Calculated properties

Q: What does r2SCAN give for the (100) surface of NbNi4P16 in C2/c (ending in 2 P over P)?
A: The workfunction is 5.37 eV.

Q: What does r2SCAN give for a neutral vacancy on the Au sublattice in Au₅Ca₆ in Immm (4i site at (0, 0, 0.17), Au-rich conditions)?
A: The E_form is 1.48 eV.

Q: What does r2SCAN with HSE06 band edges give for S on As's site in CuGa2AsS2 in I-4m2?
A: The (+/0) charge transition level above the VBM is 1.15 eV and the (+/0) charge transition level below the CBM is 0.02 eV.

Task: estimate the r2SCAN with HSE06 band edges result for a substitutional In impurity at the Sn site in BaO₃Sn₂ in C2/c.
Answer: PL band width W(300 K) for electron capture by the 0 state 0.38 eV

Task: estimate the r2SCAN with HSE06 band edges result for a substitutional C impurity at the O site in Bi₂O₆S in C2/c (8f site at (0.09, 0.36, 0.78)) (remark: further charges may be stable).
Answer: (4+/2-) charge transition level above the VBM 2.22 eV and (4+/2-) charge transition level below the CBM 1.81 eV

Task: estimate the r2SCAN result for the Cd₂CuO₈P₂(011) surface in P1̄ (Cd termination above O, from the bulk band edges).
Answer: EA 4.53 eV

Q: What does r2SCAN give for Hf migration by the interstitial mechanism in AlAs in F-43m (zinc-blende, charge +1, unpaired electrons: 3) (remark: If the spin changes on the way, to 1 unpaired electrons, the barrier in r2SCAN could be as low as 1.39 eV)?
A: The migration barrier in all three dimensions is 2.07 eV.

Q: What does HSE06 give for the (100) surface of Ti2VO5 in C2/c (ending in O over Ti, from the bulk band edges)?
A: The EA is 3.72 eV.